First-principles data

Rh3Sb (space group I4/mmm, no. 139) | HSE06 hybrid DFT | formation enthalpy -0.4 eV/atom
Ca4Na4AsP3 (space group P-43m, no. 215) | r2SCAN meta-GGA | formation enthalpy -1.0 eV/atom
ZnPb4S5 (space group I4, no. 79) | optB86b-vdW (remark: doubtful: it includes the strain energy of another functional's geometry) | formation enthalpy -0.6 eV/atom
Ni3Mo (space group P6_3/mmc, no. 194) | HSE06 hybrid DFT (remark: doubtful: it includes the strain energy of another functional's geometry) | formation enthalpy 0.2 eV/atom
TiW3C4 (space group Cmmm, no. 65) | HSE06 hybrid DFT | formation enthalpy -0.1 eV/atom
Ni2B (space group P6_3/mmc, no. 194) | HSE06 hybrid DFT | formation enthalpy 0.0 eV/atom; vs experiment: Ni2B (tetragonal, I4/mcm): formation enthalpy = -63.8 kJ/mol, or -0.22 eV/atom (298 K)
Nb3TiS8 (space group C2/m, no. 12) | r2SCAN meta-GGA (remark: doubtful: it includes the strain energy of another functional's geometry) | formation enthalpy -1.3 eV/atom
Mg3Sr2AsP7 (space group Cm, no. 8) | DFT (PBEsol) | formation enthalpy -0.6 eV/atom
IrRu2W (space group Cmcm, no. 63) | HSE06 hybrid DFT | formation enthalpy -0.3 eV/atom
NaKPH (space group P3m1, no. 156) | r2SCAN meta-GGA | formation enthalpy -0.4 eV/atom
ZnIrTiMg (space group F-43m, no. 216) | r²SCAN+rVV10 | formation enthalpy -0.5 eV/atom
ZrRhNiZn (space group F-43m) | RPA@r²SCAN | formation enthalpy -0.6 eV/atom
BaRh3B2 (space group P6/mmm) | mBEEF | formation enthalpy -0.4 eV/atom
CuAgHgGeSe3Te (space group P1) | DFT-LDA | formation enthalpy -0.1 eV/atom
TaAuF6 (space group P4_2/mcm, no. 132) | rSCAN (remark: doubtful: it includes the strain energy of another functional's geometry) | formation enthalpy -2.7 eV/atom
Ag2SrGeP (space group I4mm, no. 107) | MACE-MPA-0 (machine-learned potential) | formation enthalpy -0.4 eV/atom
GaAgCs2Cl6 (space group Fm-3m, no. 225) | PET-OMAD-S (machine-learned potential) | formation enthalpy -1.4 eV/atom
Sc2HfSnC (space group P4/mmm) | OFR2 | formation enthalpy -0.8 eV/atom
Al2In2Te5S (space group Cm, no. 8) | HSE06+D3(BJ) | formation enthalpy -0.4 eV/atom
AgInSn (space group P2/m) | PET-MAD-S 1.6 (machine-learned potential) | formation enthalpy 0.0 eV/atom
KNO2 (space group Imm2, no. 44) | SevenNet-0 (machine-learned potential) | formation enthalpy -1.0 eV/atom; vs experiment: KNO2 (phase not stated): formation enthalpy = -370.3 kJ/mol (298 K)
GaNb2C (space group R-3m, no. 166) | PET-OMAD-S (machine-learned potential) | formation enthalpy -0.6 eV/atom
Al2Ga2PSb3 (space group Cm, no. 8) | DFT (PBEsol) | formation enthalpy -0.2 eV/atom
RhIrMoV (space group Pmmm, no. 47) | HSE06 hybrid DFT | formation enthalpy -0.4 eV/atom